First-principles data

Formula  Space group  Method  Calculated Eg^dir [eV]
alpha-MnMoO4  C2/m  PBE0  4.57